Simulation summary

glassy SiO2–Al2O3 (73.4 mol% SiO2, 26.6 mol% Al2O3) was studied in r2SCAN meta-GGA (remark: a learned potential made the glass), where its static dielectric constant ε_0 equals 4.767. amorphous Al80Hf20 oxynitride with 8% N was studied in r2SCAN meta-GGA (remark: a learned potential made the glass), where its static dielectric constant ε_0 equals 10.827.